compound & symmetry & case & method & remark & result \\
\hline
Cs4RhO4 & I4/m & - & DFT-r2SCAN & not the ground state & calculated band gap 0.99 eV \\
RhCo2Al4 & R-3m & neutral interstitial aluminum, periodic cell with 28 atoms & DFT-r2SCAN & - & density of states within about 0.4 eV of the Fermi level 0.366 states/eV per atom \\
TiSn2TaS8 & P2/m & - & HSE06+D3(BJ) & - & density of states within about 0.4 eV of the Fermi level 0.157 states/eV per atom \\
BaCaPt2Ga2 & P-3m1 & neutral calcium antisite on the gallium site, 24-atom simulation cell, with respect to the elemental phases & DFT-HSE06 & doubtful: it includes the strain energy of another functional's geometry & formation energy 1.11 eV \\
InAl4Sb5 & I-4m2 & - & DFT-HSE06 & - & formation energy -0.27 eV/atom \\
CaLaS2(110) slab & P4/mmm & 17.2 Å slab & DFT-PBEsol & - & surface energy 0.59 J/m2 \\
TiMo2Al(110) slab & F-43m & 11.0 Å slab & r2SCAN-L & doubtful: it includes the strain energy of another functional's geometry & surface energy 2.08 J/m2 \\
In2PAs & Pca21 & (100) surface, 7.3 Å film & GW (G0W0 from r2SCAN) & - & calculated band gap 2.37 eV \\
Cd2HgTe3 & Pmn21 & - & DFT-r2SCAN & - & calculated smallest direct gap 0.484 eV \\
La2Pd2In(100) slab & P4/mbm & 7.8 Å slab & DFT-r2SCAN & - & work function 2.69 eV \\
Ta5W4Co & P4/mmm & - & HSE12s & - & density of states within about 0.4 eV of the Fermi level 0.582 states/eV per atom \\
TaSe3 & P21/m & copper replacing tantalum (site 2 of 2), 1 out of 8 & DFT-HSE06 & doubtful: it includes the strain energy of another functional's geometry & substitution energy 3.89 eV \\